## YCl (yttrium monochloride) (R-3m), freestanding sheet, 1L
LDA results
cleavage energy: 0.19 J/m²

## InGaAl4N6 (Cm)
PBEsol results
density: 4.579 g/cm³
mean distance to the nearest neighbour: 1.913 Å
lattice constant a: 16.64 Å
lattice constant b: 3.181 Å
lattice constant c: 5.159 Å
β of the conventional cell: 90.22 °